Calculated properties

Within harmonic transition-state theory on optB88-vdW//rev-vdW-DF2, the loss of one H atom from adsorbed NH3 to the Rh(111) surface, leaving NH2* and H*, at a PF3 precoverage of 3.0 per nm² (1.01 nm² cell) (remark: the same calculation in rev-vdW-DF2 missed its lab check on clean surfaces' barriers; any barrier to entering the layer is left out) is found to have a log10(reaction probability per collision from the gas) at 300 °C, site blocking by the layer ignored of -4.2. Within PBEsol on rescaled r2SCAN geometries, an additional Cl atom in a-Ta4N (in one cell, at the highest saddle of the easiest endless path, with nearby atoms Ta 2.47, Ta 2.47, Ta 2.49, Ta 2.51, Ta 2.62, Ta 2.98 Å away, without zero-point energy) (remark: not checked against measurements; for H in metallic glasses such barriers are mostly above the measured ones; a learned potential made the glass) is found to have an E_a for permeation from Cl2(g) per atom of 1.98 eV. An Al atom (in AlCl2; bonded to 2 Cl, and to 3 O of the surface) of reacted AlCl3 (split into AlCl2 (on Hf and O) and Cl (on Hf)) on (001)-oriented monoclinic HfO2 after surface hydroxylation (7.6 × 10¹⁴ OH/cm² in bridging sites) (coverage 0.95 per nm²) was studied in r2SCAN+rVV10 (remark: other products may be lower), where its min. Al-Cl bond distance equals 2.13 Å, its longest Al–Cl bond equals 2.30 Å, its shortest adsorbate–surface Al–O distance equals 1.78 Å, its d_max(Al–O_surf) equals 1.93 Å and its perpendicular height above the outermost heavy atom of the adsorbate-free substrate equals 0.8 Å. (001)-oriented polar orthorhombic Hf0.5Zr0.5O2 (space group Pca2_1) between short-circuited (110)-oriented tungsten electrodes (8 cation planes thick, ordered alloy, bcc W strained to fit the film, abrupt single-domain model, polarization counted from cubic fluorite, with Ti in place of the metal of the electrode's first plane at its top interface, polarized away from the top interface) was studied in PBEsol with a finer k-mesh on r2SCAN+rVV10 geometries (remark: the same calculation in HSE06 missed its lab check), where its electron barrier Φ_e at the interface with negative bound polarization charge equals 0.95 eV, its E_C − E_F at the interface that the polarisation points towards equals 1.77 eV, its hole barrier height for polarization directed away from the interface equals 3.11 eV and its p-type SBH (polarization into the interface) equals 2.29 eV. the transition state of the gas-phase ligand exchange HfH3(CH3O) + AlH3 → HfH4 + AlH2(CH3O) (singlet path) was studied in ωB97X-D3(BJ), where its length of the developing aluminum–oxygen bond equals 2.29 Å and its MBO(Al···O) for the bond being formed equals 0.24. Vacancy-assisted Y migration in RuAl intermetallic (Pm-3m) (on Al's site, paired with a vacancy of Al) was studied in DFT-r2SCAN (remark: not checked against measurements; a structure wasn't relaxed in its final electronic state; the vacancy wasn't relaxed in its final electronic state; in the lowest pair an atom of Ru has filled the Al vacancy and left its own site empty), where its binding energy of the solute–vacancy pair (positive values mean binding) equals 0.56 eV. The band of the up-and-down vibration of H bonded to three Co (one mode per cell) at the reacting site after the step aniline → NHPh* + H* (aniline dissociates at a bond to H) on Co(0001) (clean) (0.8 nm² cell) was studied in r2SCAN+rVV10 (remark: such values missed their lab check in r2SCAN+rVV10; the product may have lower forms), where its harmonic frequency equals 1159 cm^-1 and its harmonic frequency of the deuterated isotopologue (D replacing H) equals 820 cm^-1. Within rev-vdW-DF2, the band of the bend of GeH bonded to B and two Ge (mixed with the rock of BH2 bonded to two Ge; the higher in wavenumber of 2 such; one mode per cell) at the reacting site after the step BH3(g) → BH2* + H* (at the two atoms of one dimer (bare Ge and bare Ge)) on germanium (001) (clean, 2x1 reconstruction) (2.6 nm² cell) (remark: not checked against measurements; other bonds also changed, which the equation doesn't show; the product may have lower forms) is found to have an absolute IR intensity A per cell (E-field perpendicular to the surface) of 0.0 km/mol. An O atom (bonded to 2 In and 1 Ga; 2.65 Å from the defect) at interstitial H (charge +1; as a hydroxyl; nearest metals Ga at 2.3 Å, In at 2.5 Å, In at 2.5 Å, Ga at 2.6 Å and Ga at 2.8 Å) in amorphous In-Ga-Zn oxide (In:Ga:Zn = 1:4:1) was studied in DFT-r2SCAN (remark: such values missed their lab check; a learned potential made the glass), where its oxygen-17 quadrupolar coupling C_Q equals 4.75 MHz and its EFG tensor asymmetry equals 0.36. the reaction of W(CH3)6 with HCl to form W(CH3)5Cl and CH4 in the gas phase was studied in PW6B95-D3(BJ)//ωB97X-D3(BJ) (remark: the same calculation in ωB97M-V missed its lab check on activation energies), where its activation enthalpy at 298 K relative to the separated reactants on the singlet surface equals 25.5 kJ mol⁻¹. Within LAK on r2SCAN geometries, a Ga atom (bonded to 4 O; 2.30 Å from the defect) at interstitial H (charge +1; as a hydroxyl; nearest metals Ga at 2.3 Å, Ga at 2.6 Å, In at 2.7 Å, Ga at 2.8 Å and In at 3.0 Å) in amorphous 1:2:1 indium-gallium-zinc oxide (remark: such values missed their lab check; a learned potential made the glass) is found to have a ⁷¹Ga QCC (C_Q) of -22.9 MHz. Within DFT-PBEsol, the band of the bend of OH bonded to Si (mixed with the rock of CH3 bonded to Si; 2 modes per cell) at the reacting site before the step O-H* + HfCl4 → O-HfCl3* + HCl on α-cristobalite SiO2(101) surface with 2.4 trimethylsiloxy and 2.4 OH groups per nm² (1.6 nm² cell) (remark: not checked against measurements; one of several forms of this termination; rough, from few k-points) is found to have an IR band intensity per simulation cell (sum over both field directions parallel to the surface) of 66 km/mol. cubic BN (F-43m) with Zn/(Zn+B) = 3.12% (2.7×10²¹ cm⁻³) (periodic array of neutral dopants, at the undoped r2SCAN lattice, no spin-orbit coupling) was studied in HSE06 on r2SCAN geometries (remark: not checked against measurements; its carriers are neither clearly free nor bound; the valence band edge is ill-defined), where its calculated ⟨E⟩ − E_v of the minority-spin impurity band in the bandgap equals 0.46 eV, its calculated minority-spin in-gap impurity band minimum (energy above the VBM) equals 0.33 eV, its calculated in-gap IB maximum, E_max − E_v (minority spin) equals 0.68 eV, its minority-spin in-gap impurity band filling equals 52 %, its Zn-projected weight of the in-gap impurity band (minority spin) equals 17 % and its combined contribution of the sites adjacent to the Zn dopant to the spin-minority defect band in the gap equals 39 %. Within B3LYP-D4/C-PCM, the first transition state in the aqueous oxidation of the Si-Si bond of SiH2(NH2)-SiH3 (a cluster model of silicon-rich nitride) by HO2⁻ (3 further explicit waters, etchant at 1 mol/L, multistep oxidation; at this point: Si-O forms) is found to have an interatomic distance r(Si-Si) for the bond to the departing group of 2.345 Å and an unsigned wavenumber of the imaginary mode of 53 cm^-1. An In atom (neighbours O at 2.11, 2.13, 2.15, 2.19, 2.20 and 2.20 Å; nearest metal In at 3.18 Å; 2.55 Å from the defect) at interstitial H (charge +1; as a hydroxyl; nearest metals In at 2.5 Å, In at 2.6 Å, In at 2.6 Å, In at 3.0 Å and In at 3.4 Å) in amorphous In2O3 was studied in DFT-r2SCAN (remark: such values missed their lab check, which had only other elements; a learned potential made the glass), where its ¹¹⁵In quadrupolar coupling constant C_Q equals 123 MHz and its EFG tensor asymmetry equals 0.85. the reaction Al(C2H5)3* → Al(C2H5)2* + C2H5* on Al-terminated θ-CuAl2(001) precovered with 1.1 iPr-amd per nm² (1.83 nm² cell, iPr-amd: N,N'-diisopropylacetamidinate) was studied in r2SCAN+rVV10//rev-vdW-DF2 (remark: the same calculation in rev-vdW-DF2 missed its lab check on clean surfaces' barriers; the surface itself rearranges; the layer rearranges into a higher form than its reference, and a lower one may exist; no saddle was found on the path), where its forward barrier on the proposed reaction coordinate, measured from the adsorbed reactant equals 0.20 eV.